- chlorinated α-Al2O3(0001), with 5.1 terminal Cl and 5.1 bridging OH per nm², surface Al atom (bonded to 3 O, and to N of the adsorbate; 2.1 Å below the adsorbate-free surface's top heavy atom; one of 2 alike) beside the adsorbed product of the step O-H* + Hf(NEtMe)4 → O-Hf(NEtMe)3* + HNEtMe, coverage 0.73 per nm²: r²SCAN ΔSCF on r²SCAN+rVV10 geometries (remark: its lab check passed, but had no case like this; its calibration, in a metal, may not carry over; the product may have lower forms) BE(Al 2p3/2) relative to E_vac of the surface prior to adsorption (single-line experimental calibration) 80.62 eV
- amorphous phase of In-Ga-Zn-O with 2:1:1 cation stoichiometry, H atom (neighbours Ga at 1.59 Å (which has 4 O), Zn at 2.00 Å (2 O); nearest O at 2.38 and 2.50 Å) at an O vacancy holding one H (charge -1; as H on metal; the missing O was bonded to 1 In, 1 Ga and 1 Zn; nearest metals Zn at 1.5 Å, Ga at 1.8 Å, In at 2.0 Å, Ga at 2.7 Å and Zn at 3.5 Å): HSE06 on r²SCAN geometries (remark: such values missed their lab check, which had only other elements; a learned potential made the glass; the structure isn't a minimum in HSE06; it may ionize in a larger cell; metals trap two of the electrons, and in HSE06 such forms are almost never as stable as charge +1) electric quadrupole coupling constant C_Q of the ²H nucleus 0.080 MHz, electric-field-gradient (EFG) asymmetry η 0.01
- non-crystalline In-Ga oxide of metal composition In:Ga = 1:2, 12 O atoms (those within 4 Å of the defect) at an O vacancy (charge 0; the missing O was bonded to 1 In and 3 Ga; nearest metals Ga at 1.6 Å, Ga at 1.7 Å, Ga at 2.3 Å, In at 2.7 Å and Ga at 3.2 Å): DFT (r2SCAN) (remark: not checked against measurements; a learned potential made the glass) average initial-state O 1s core-level binding energy shift relative to the same atoms in the defect-free structure -0.01 eV
- CH3OH* dissociation into CH3* and OH* on I-precovered Mo(321) (6.3 I/nm²), slab cell with a surface area of 1.11 nm²: rev-vdW-DF2 (remark: a structure isn't fully relaxed; the program warned about an electronic state) breaking C-O bond distance at the TS 2.26 Å, rigid-slab imaginary frequency at the first-order saddle point, given as a positive number 173 cm^-1, q_Bader(ads) at the TS -0.50 e, zero-point vibrational energy correction to the forward reaction barrier -0.17 eV
- second intermediate in the aqueous cleavage of the Ge-Ge bond of Ge(GeH3)(OH)2-GeH3 (a cluster model of germanium) by water, 4 further explicit waters, in pure water, associative path; at this point: with the bond broken and a new group on the center: ωB97M-V/SMD//B3LYP-D4 IAO atomic charge at the Ge centre 1.34 e, q_IAO(leaving Ge) -0.39 e
- bare Al(111), surface Al atom (bonded to 3 Al, and to 2 Cl and W of the adsorbate; 1.4 Å above the adsorbate-free surface's top heavy atom; one of 2 alike) beside the adsorbed product of the step WCl4* → WCl3* + Cl* (earlier: WCl5 dissociates at its bond to Cl), coverage 0.91 per nm²: RPBE ΔSCF on r²SCAN+rVV10 geometries (remark: its lab check passed, but had no case like this; the product may have lower forms) Al 2p3/2 core-level binding energy (CLBE, Fermi-level reference, aligned to one measured peak) 73.30 eV, ΔE_B(Al 2p3/2) relative to the substrate line 0.66 eV
- non-crystalline In-Zn oxide of metal composition In:Zn = 1:3, Zn atom (neighbours O at 1.95, 2.00, 2.14 and 2.19 Å; H at 1.65 Å; nearest metal Zn at 2.79 Å; 1.65 Å from the defect) at interstitial H (charge -1; as H on metal; nearest metals Zn at 1.7 Å, Zn at 1.8 Å, Zn at 2.4 Å, Zn at 3.0 Å and Zn at 3.3 Å): r²SCAN ΔSCF (remark: not checked against measurements; a learned potential made the glass; it may ionize in a larger cell; usually not the lowest form at this charge; without the cell's charged background, about 0.2 eV higher per unit of positive charge) Zn 2p binding energy relative to the average for zinc in the defect-free film -0.73 eV
- amorphous SiBCN (hydrogen content 8 at.%, cell composition Si28B24N54C8H10), reaction Si-C + CH3OH → Si-OCH3 + H-C of one molecule with one Si-C bond, for one representative 1.9 Å Si–C bond, attacked Si coordinated by 3 N and 1 C, leaving C by 2 B and 2 Si, at 99°, 107° and 119° to the breaking bond: PBE0-D3(BJ) on r²SCAN+rVV10 geometries (remark: barely checked against measurements; the glass is a bond-switching model; other bonds change too; this glass's gap and easiest reactions may be those of defects; probably about 0.2 eV too low, to judge by coupled cluster on molecules; the highest of 2 saddles; includes the molecule's move from another atom, where it may react more easily) activation energy E_a from the lowest-energy pre-reaction state at the bond 7.02 eV
- H2O2-mediated oxidation of the SiGe model compound Ge(GeH3)(SiH3)2–H at the Ge–H bond in water, +3 explicit H2O, 1 M etchant, 1-step oxidation: ωB97M-V/C-PCM//B3LYP-D4 (remark: this method missed its lab check; the change with temperature is unreliable; B3LYP-D4 and ωB97M-V disagree, so the saddle may be misplaced; probably too high, as this functional overestimates saddles with a long O-O bond; ωB97M-V's barriers for Ge and SiGe are far above those from measured etch rates) common logarithm of the transition-state theory (TST) rate per bond per second in 1 molar etchant at 80 °C -13.7
- the reaction CH2CH* → C2H2* + H* on Al/Cu-terminated θ-CuAl2(101): RPBE//rev-vdW-DF2 activation energy from the adsorbed reactant 1.26 eV
- rock-salt magnesium monoxide, Ni(Mg) center, spin state with total moment 0 μB for defect charge +2 and 1 μB for defect charge +1: DD-r²SCAN (+2/+1) CTL above the VBM 1.03 eV, (+2/+1) CTL below the CBM 7.59 eV
- Rh_i in amorphous Al2SiO5, net charge +2, Fermi energy at midgap, cell average over ground-state sites: DD-PBE0 on r²SCAN geometries (remark: not checked against measurements; a learned potential made the glass) E_sol vs. isolated Rh atom -1.94 eV
- SiC (P63mc), P on Si's site at the threading edge (a-type) dislocation, 4H polytype, Burgers vector 1/3⟨11-20⟩, line along [0001], glide plane (1-100), lowest core structure found, one defect per 10.1 Å of line: HSE06 on r²SCAN geometries (remark: the same calculation in r2SCAN missed its lab check in Si; may not be converged with the cell's size; a better reconstructed core would probably bind less) binding energy to the dislocation (positive = attractive) for a mid-gap Fermi level, charge state 0 at the core and +1 in the bulk 1.10 eV, binding energy to the dislocation in charge state +1 (positive = attractive) 1.05 eV
- Ru(0001), with a quarter layer of O in hcp hollows (2×2), C atom (bonded to 3 H and N; one of 4 alike) of intact adsorbed Mo(NtBu)2(NMe2)2, coverage 0.57 per nm²: RPBE ΔSCF on r²SCAN+rVV10 geometries (remark: its lab check passed, but had no case like this) C 1s core-level binding energy (CLBE, Fermi-level reference, aligned to one measured peak) 284.75 eV
- InGaZnO4 (P2/m), Ga on Zn's site next to a vacancy of In, with its cations ordered, on the In site with 6 O neighbours at a mean 2.19 Å, net spin 1 μB at charge -1 and 0 μB at charge -2: HISS (remark: this method missed its lab check) (−1/−2) CTL above the VBM 1.87 eV, (−1/−2) CTL below the CBM 2.18 eV
- ordered In0.25Al0.75P (P-43m, no. 215), W(Al) center, ordered phase of the alloy: DD-RSH-CAM (remark: spin-orbit coupling matters here, and is left out; less sure for a partly filled d or f shell; a charge may not be stable) (+2/+1) CTL above the VBM 0.22 eV, (+2/+1) CTL below the CBM 2.33 eV
- intermetallic OsAl (Pm-3m, no. 221), substrate-free layer, 4.03 nm thick, parallel to the (110) plane, conduction along [1-10] at 300 K, 19 atomic planes thick: PBEsol + non-self-consistent spin-orbit coupling on rescaled r²SCAN geometries (remark: not checked against measurements) width-normalised ballistic conductance for a chemical potential shift of -0.2 eV 46.3 G₀/nm, width-normalised ballistic conductance for a chemical potential shift of -0.1 eV 44.9 G₀/nm, width-normalised ballistic conductance for a chemical potential shift of +0.1 eV 42.8 G₀/nm, width-normalised ballistic conductance for a chemical potential shift of +0.2 eV 40.6 G₀/nm
- monoclinic HfO2 (P21/c), W on Hf's site next to interstitial H, net spin 2 μB at charge -1 and 1 μB at charge -2, in a metastable form at charge -1: DFT (r2SCAN) (remark: the host also self-traps holes; such barriers missed their lab check, and real ones can be far lower) hole capture barrier E_b (classical, CCD, initial charge state q = -2) 2.20 eV
- bare Rh(111), W atom (in F5W; bonded to 5 F, and to Rh of the surface) of the adsorbed product of the step WF6 → WF5* + F*, coverage 1.01 per nm²: r²SCAN ΔSCF on r²SCAN+rVV10 geometries (remark: not checked against measurements; the product may have lower forms; less sure for a transition metal in a compound) XPS chemical shift of W 4f7/2 vs. W bonded to 6 F in WF6(g) (adsorbate-free surface work function added) -6.48 eV, tungsten 4f7/2 chemical shift (initial-state part, relative to tungsten bonded to 6 F in WF6 vapour, after adding the work function of the surface without adsorbates) -2.30 eV, final-state (FS) term of the W 4f7/2 CLS (ref. W bound to 6 F in WF6 gas, adsorbate-free surface WF added) -4.18 eV
- intermetallic Al3Ir (P6_3/mmc, no. 194), substrate-free layer, 0.83 nm thick, parallel to the (10-10) plane, 7-layer slab, Al-terminated on both sides: RPBE on rescaled r²SCAN geometries (remark: this method missed its lab check on elements' work functions) work function 4.09 eV
- *Ir(CH2CHCH2)3 → *Ir(CH2CHCH2)2(CH2CCH2) + *H on CH3C*-precovered Ir(111), 5.0 CH3C* nm⁻², slab cell with a surface area of 1.61 nm²: rev-vdW-DF2 (remark: this method missed its lab check on clean surfaces' barriers; the barrier may be too low, as DFT didn't follow the whole path) activation energy from the adsorbed reactant 0.40 eV, reverse activation energy relative to the separately adsorbed products 2.36 eV
- regular near-interface Si-N bond for nitrided SiO2 on polar-face 4H-SiC, 0.3 Å into the amorphous SiO2 from interface 1, the Si face, (0001), of 4H-SiC against nitrided SiO2, total charge 0, reaction: among the atoms of Si-N + HCl, a step that breaks Si-C and Cl-H and forms Si-Cl, Si-C and N-H: hybrid DFT (HSE06) (remark: one path at one site in one model; the reactants have a lower arrangement; not checked against measurements) initial-state energy on the reaction path, measured from the bare neutral site and isolated HCl 2.04 eV
- bare AlAs (001) slab with a c(4×4)β surface reconstruction, neutral P atom on As's site, in-plane supercell area 1.28 nm²: ωB97M-V//r²SCAN+rVV10 (remark: r2SCAN+rVV10 missed its lab check) E_seg(8→1) (negative = favourable) 0.46 eV, segregation energy from the eighth atomic layer to the second atomic layer (a fourfold site next to two anions) (negative if favourable) 0.11 eV, segregation energy from the eighth atomic layer to the second atomic layer (a threefold site next to one anion) (negative if favourable) 0.24 eV, layer-8-to-layer-4 segregation energy, negative if favored -0.10 eV, segregation energy from layer 8 to layer 6, negative if favorable 0.01 eV
- NiSi(010) (clean surface, Pnma indexing, b = shortest axis), C atom (bonded to N and 3 C) of intact adsorbed Ta(NtBu)(NEt2)3, adsorption density 0.44 nm⁻²: RPBE ΔSCF on r²SCAN+rVV10 geometries (remark: its lab check passed, but had no case like this; the thin slab distorts; the surface is metastable, as it has a lower form; the hole is probably overscreened in this small cell; a charge-transfer final state, so the main line may lie higher) C 1s core-level binding energy (CLBE, Fermi-level reference, aligned to one measured peak) 286.64 eV